Simulation summary

CrCa₂O₄ (Pna2₁, No. 33) | r2SCAN+U | nearest-neighbour Cr–O distance: 1.77 Å | nearest-neighbour Ca–O distance: 2.24 Å
AuCs₂F₆ (I4/mmm, No. 139) | r2SCAN | nearest-neighbour Au–F distance: 1.92 Å | nearest-neighbour Cs–F distance: 3.19 Å
Pd₂La₂Ca (P4/mbm, No. 127) | r2SCAN | nearest-neighbour Pd–Pd distance: 2.99 Å | nearest-neighbour La–Pd distance: 3.14 Å | nearest-neighbour Ca–Pd distance: 3.16 Å
NiY₃Ge₃ (C2/m, No. 12) | r2SCAN | nearest-neighbour Ni–Ge distance: 2.40 Å | nearest-neighbour Ge–Ge distance: 2.66 Å | nearest-neighbour Y–Ge distance: 2.90 Å
Hg₂Mg₂OF₆ (Fd3̄m, No. 227) | r2SCAN | nearest-neighbour Mg–F distance: 1.96 Å | nearest-neighbour Hg–O distance: 2.23 Å
Cs2HoNp3O12 (R-3m) | r2SCAN | nearest-neighbour Np–O distance: 1.92 Å | nearest-neighbour Ho–O distance: 2.23 Å | nearest-neighbour Cs–O distance: 3.40 Å
HfCo4In (F-43m) | r2SCAN | nearest-neighbour Co–Co distance: 2.42 Å | nearest-neighbour Hf–Co distance: 2.86 Å | nearest-neighbour Co–In distance: 2.87 Å
Nb₂Ra₂O₇ (Cmc2₁, No. 36) | r2SCAN | nearest-neighbour Nb–O distance: 1.79 Å | nearest-neighbour Ra–O distance: 2.67 Å
TaCr₃Cu₂S₈ (Pmma, No. 51) | r2SCAN | nearest-neighbour Cu–S distance: 2.23 Å | nearest-neighbour Cr–S distance: 2.37 Å | nearest-neighbour Ta–S distance: 2.44 Å
Sn₂AgLa (Cmcm, No. 63) | r2SCAN | nearest-neighbour Ag–Sn distance: 2.64 Å | nearest-neighbour La–Sn distance: 3.55 Å
C₈H₁₀N₄O₂ (P2₁/c, No. 14) | r2SCAN+rVV10 | nearest-neighbour H–O distance: 0.99 Å | nearest-neighbour H–N distance: 1.01 Å | nearest-neighbour C–H distance: 1.08 Å | nearest-neighbour C–N distance: 1.30 Å | nearest-neighbour C–C distance: 1.38 Å
In₃Cu₈Zr (R3m, No. 160) | r2SCAN | nearest-neighbour Cu–Cu distance: 2.49 Å | nearest-neighbour Cu–In distance: 2.92 Å | nearest-neighbour Zr–Cu distance: 2.92 Å
CuFeHf₂ (Fm3̄m, No. 225) | r2SCAN | nearest-neighbour Hf–Cu distance: 2.76 Å | nearest-neighbour Hf–Fe distance: 2.76 Å
Rh₃NiNa₃O₈ (R3̄m, No. 166) | r2SCAN+U | nearest-neighbour Rh–O distance: 2.01 Å | nearest-neighbour Ni–O distance: 2.04 Å | nearest-neighbour Na–O distance: 2.34 Å
GdAgTl₂I₆ (P3̄, No. 147) | r2SCAN+rVV10 | nearest-neighbour Ag–I distance: 3.03 Å | nearest-neighbour Gd–I distance: 3.06 Å | nearest-neighbour Tl–I distance: 3.49 Å
Cu3Fe4V6O24 (P-1) | r2SCAN+U | nearest-neighbour V–O distance: 1.64 Å | nearest-neighbour Fe–O distance: 1.87 Å | nearest-neighbour Cu–O distance: 1.91 Å
VTiCl₆ (P3̄1m, No. 162) | r2SCAN+U+rVV10 | nearest-neighbour Ti–Cl distance: 2.37 Å | nearest-neighbour V–Cl distance: 2.44 Å
GaZr₄C₂As (P6̄m2, No. 187) | r2SCAN | nearest-neighbour Zr–C distance: 2.33 Å | nearest-neighbour Zr–As distance: 2.75 Å | nearest-neighbour Zr–Ga distance: 2.96 Å
Pd₄YLa (F4̄3m, No. 216) | r2SCAN | nearest-neighbour Pd–Pd distance: 2.73 Å | nearest-neighbour La–Pd distance: 3.21 Å | nearest-neighbour Y–Pd distance: 3.21 Å
LaCaNaF₆ (P3, No. 143) | r2SCAN | nearest-neighbour Na–F distance: 2.31 Å | nearest-neighbour Ca–F distance: 2.35 Å | nearest-neighbour La–F distance: 2.41 Å
Ce₂TlRb₃Se₆ (C2/m, No. 12) | r2SCAN+rVV10 | nearest-neighbour Ce–Se distance: 2.88 Å | nearest-neighbour Tl–Se distance: 3.19 Å | nearest-neighbour Rb–Se distance: 3.28 Å
C₁₆H₁₈Br₂N₂NiO₂S₄ (P1̄, No. 2) | r2SCAN+rVV10 | nearest-neighbour H–C distance: 1.08 Å | nearest-neighbour C–O distance: 1.33 Å | nearest-neighbour N–C distance: 1.34 Å | nearest-neighbour C–C distance: 1.39 Å | nearest-neighbour C–S distance: 1.69 Å | nearest-neighbour C–Br distance: 1.89 Å
ordered YIn₀.₅Ga₁.₅ (Fmmm, No. 69) | r2SCAN | nearest-neighbour Ga–Ga distance: 2.40 Å | nearest-neighbour In–Ga distance: 2.56 Å | nearest-neighbour Y–Ga distance: 3.17 Å | nearest-neighbour Y–In distance: 3.25 Å
Co₃₀Er₆P₁₉ (P6̄, No. 174) | r2SCAN | nearest-neighbour Co–P distance: 2.10 Å | nearest-neighbour Er–P distance: 2.77 Å